Computed values

crystal & space group & functional & result \\
\hline
Ba4PtAu & P4/mmm & r2SCAN & unscreened free-electron (Drude) plasma energy 2.84 eV; energy of the lowest-lying plasmon 2.45 eV; optical transparency window width ΔE above the plasmon 0.00 eV; negative of the ratio of the real to the imaginary part of the permittivity at 633 nm 1.1; solar absorptance α_s (opaque) 44 %; VLT (10 nm film) 74 % \\
Hf2TaAl & P4/mmm & r2SCAN & unscreened free-electron (Drude) plasma energy 4.57 eV; minimum Drude plasma frequency over polarization directions 3.13 eV; energy of the lowest-lying plasmon 18.70 eV; solar absorptance α_s (opaque) 45 %; VLT (10 nm film) 25 %; hyperbolic window width 0.00 eV \\
Mg3Rh2IrIn3 & P-62m & r2SCAN & unscreened free-electron (Drude) plasma energy 4.91 eV; minimum Drude plasma frequency over polarization directions 3.83 eV; energy of the lowest-lying plasmon 14.19 eV; solar absorptance α_s (opaque) 41 %; VLT (10 nm film) 31 %; hyperbolic window width 0.00 eV \\
SrMg2ZnIn & I4mm & r2SCAN & unscreened free-electron (Drude) plasma energy 5.96 eV; minimum Drude plasma frequency over polarization directions 5.89 eV; energy of the lowest-lying plasmon 10.75 eV; negative of the ratio of the real to the imaginary part of the permittivity at 633 nm 0.83; solar absorptance α_s (opaque) 32 %; VLT (10 nm film) 34 % \\